compound & space group & case & theory & remark & result \\
\hline
m-HfO$_2$ & - & N atom occupying an O lattice site next to a Ta atom occupying a Hf lattice site, charge -1, spin 1/2, on the O site with 4 Hf at a mean 2.20 Å, about C1 symmetry, nucleus: Hf with 6 O at 2.06 to 2.26 Å and 1 N at 2.11 Å, 3.48 Å from the atom with the most spin & r2SCAN on HSE06 geometries & - & integrated spin magnetization in the atom's Voronoi volume 0.013 electrons \\
amorphous In-Ga-Zn-O (In:Ga:Zn = 5:1:6) & - & In atom (neighbours O at 1.99, 2.09, 2.12 and 2.49 Å; H at 1.77 Å; nearest metal Zn at 2.94 Å; 1.77 Å from the defect) at an O vacancy holding one H (charge +1; as H on metal; the missing O was bonded to 2 In and 2 Zn; nearest metals In at 1.8 Å, In at 2.1 Å, Zn at 2.4 Å, Zn at 2.7 Å and Zn at 2.9 Å) & LAK ΔSCF on r2SCAN geometries & not checked against measurements; a learned potential made the glass; includes a lasting rearrangement of the glass; without the cell's charged background, about 0.2 eV higher per unit of positive charge & indium 3d core-level binding energy minus its mean value in the film without defects 0.11 eV \\
CuAu-I ordered InGaAs2 & P-4m2 & Os on Ga's site, In and Ga in alternate (001) planes (the real alloy is mostly random), charge +1, atom: Ga with 4 As at 2.47 to 2.54 Å, 4.1 Å from the defect & r2SCAN ΔSCF & such values missed their lab check, which had only other elements; one k-point can split like atoms by about 0.3 eV & Ga 2p binding energy shift with respect to the pristine bulk 0.12 eV; initial-state term of ΔE$_B$(Ga 2p) (defective minus perfect crystal) 0.17 eV; final-state relaxation contribution to the Ga 2p BE shift from the perfect-lattice value -0.05 eV \\
AlCl3 on Al-terminated θ-CuAl2(001) with 6.8 preadsorbed I atoms per nm² & - & cell cross-section 1.46 nm^2 & rev-vdW-DF2 & this method missed its lab check on clean surfaces; the surface itself rearranges; it binds differently on the clean surface & ΔΔE_ads vs. clean surface (positive = weaker binding) 1.09 eV \\
[Ta(C$_9$H$_6$NO)(OH)$_4$](aq) & - & distorted octahedral, singlet, ligand bound by 1 phenolic O and 1 ring N; ligand, in any protonation state: 8-hydroxyquinolinate & B3LYP-D4/C-PCM with no outer waters & - & bond distance between Ta and the ligand's phenolic O 2.035 Å; distance from the Ta center to the ligand's coordinated ring nitrogen 2.339 Å; shortest Ta–OH bond length 1.934 Å; longest Ta–O(hydroxide) bond length 1.973 Å \\
6-layer MoS$_2$ in AbA CaC BcB CaC AbA BcB stacking & - & site letters run upward through the stack, cations lowercase and anions uppercase & r2SCAN+rVV10 & - & lattice parameter fixed to that of the isolated monolayer 3.171 Å; potential step ΔV (upper minus lower vacuum) -56.2 mV; 2D electric polarization along the upward surface normal -0.498 pC/m \\
Ru(0001), with a quarter layer of O in hcp hollows (2×2) & - & Cl atom (bonded to S; one of 2 alike) of intact adsorbed SOCl2, coverage 0.99 per nm² & r2SCAN ΔSCF on r2SCAN+rVV10 geometries & not checked against measurements; at best metastable, as a reacted form is lower & Cl 2p3/2 binding energy shift relative to Cl bonded to S in gas-phase SOCl$_2$ (work function of the adsorbate-free surface added) -2.97 eV; Cl 2p3/2 BE shift, initial-state part (adsorbate-free surface WF added, reference: Cl bonded to S in gas-phase SOCl$_2$) 0.16 eV; Cl 2p3/2 BE shift due to final-state effects, referenced to Cl bound to S in SOCl$_2$ vapor (WF of the adsorbate-free surface added to the BE) -3.13 eV \\
gas-phase dissociation Ti(CH2tBu)Cl3 → TiCl3 + CH2tBu & - & - & r2SCAN-D4//ωB97X-D3(BJ) & not checked against measurements & bond dissociation energy (BDE) at 0 K 2.20 eV \\
amorphous In-Ga-Zn-O (In:Ga:Zn = 3:1:2) & - & In atom (bonded to 5 O; 2.50 Å from the defect) at an O vacancy (charge +2; the missing O was bonded to 3 In; nearest metals In at 2.5 Å, In at 2.6 Å, In at 3.0 Å, Zn at 3.2 Å and Zn at 3.4 Å) & HSE06 on r2SCAN geometries & such values missed their lab check, which had only other elements; a learned potential made the glass & ¹¹⁵In quadrupolar coupling constant C_Q 420 MHz \\
SiHCl$_3$* → SiHCl$_2$* + Cl* on Co/Si-terminated CoSi(100) with 0.6 iPr-dad per nm² & - & 1.56 nm² cell, iPr-dad: 1,4-diisopropyl-1,4-diazabutadiene & RPBE//rev-vdW-DF2 & - & E$_a$ from the adsorbed reactant 0.59 eV; reverse activation barrier from the separately adsorbed products 0.60 eV; TS energy vs. gas-phase reactant 0.01 eV \\
IrO$_2$ & No. 136 & Fe atom occupying an Ir lattice site, chemical potentials bounded by the elemental phases or spontaneous vacancy formation, competing compounds not considered & PBEsol on r2SCAN geometries & not checked against measurements & solution energy of Fe under Ir-rich conditions, relative to bulk Fe -1.01 eV; solution energy of Fe under O-rich conditions, relative to bulk Fe -3.67 eV \\
O-site vacancy in 1:5 In:Ga amorphous oxide (cation atomic ratio) & - & N = 180 atoms, sample 3 & HISS + transition-state theory with r2SCAN prefactors & a learned potential made the glass; not checked against measurements; corrected for the glass's own relaxation & lg(D / cm² s⁻¹) at 100 °C, Fermi level at E$_C$, with trapping at charge 0 -31.4; lg(D / cm² s⁻¹) at 200 °C, Fermi level at E$_C$, with trapping at charge 0 -24.9; lg(D / cm² s⁻¹) at 300 °C, Fermi level at E$_C$, with trapping at charge 0 -20.7; lg(D / cm² s⁻¹) at 400 °C, Fermi level at E$_C$, with trapping at charge 0 -17.7 \\
wurtzite OZn & No. 186 & P atom occupying an O lattice site, net magnetization 0 μB (q = +1), 1 μB (q = 0) & DD-r2SCAN & one charge is never the lowest (negative U) & ΔQ (+1/0) 8.69 amu^½ Å; largest atomic displacement between the +1 and 0 charge states 0.97 Å \\
amorphous In-Ga-Zn oxide (In:Ga:Zn = 1:4:1) & - & O atom (bonded to 1 In, 2 Ga and 1 Zn; 2.72 Å from the defect) at an O vacancy holding one H (charge +1; as H on metal; the missing O was bonded to 3 Ga and 1 Zn; nearest metals Ga at 1.8 Å, Ga at 2.0 Å, Ga at 2.4 Å, Zn at 2.6 Å and Ga at 3.6 Å) & r2SCAN meta-GGA & such values missed their lab check; a learned potential made the glass & NQCC C_Q for ¹⁷O -2.05 MHz; asymmetry parameter η of the electric field gradient tensor 0.77 \\
zinc-blende CSi & - & Cu atom occupying a Si lattice site, 3C polytype, charge -2, spin 1/2, about C1 symmetry, nucleus: Si with 4 C at 1.83 to 1.91 Å, 3.05 Å from the atom with the most spin & HSE06 hybrid DFT & the isotropic part lacks core polarization & isotropic hyperfine constant a(²⁹Si) 8.46 MHz; anisotropic part b of the silicon-29 hyperfine interaction (where A∥ = a + 2b) -0.49 MHz \\
gallium zinc oxide (amorphous, 1 Ga per 2 Zn) & - & O atom (of a hydroxyl; neighbours Ga at 1.88 Å (which has 4 O), Zn at 1.96 Å (4 O); H at 0.993 Å; 0.99 Å from the defect) at interstitial H (charge +1; as a hydroxyl; nearest metals Zn at 2.4 Å, Ga at 2.4 Å, Zn at 2.5 Å, Zn at 2.7 Å and Ga at 2.9 Å) & HSE06 ΔSCF on r2SCAN geometries & a learned potential made the glass; without the cell's charged background, about 0.2 eV higher per unit of positive charge & oxygen 1s core-level binding energy minus its mean value in the film without defects 0.97 eV \\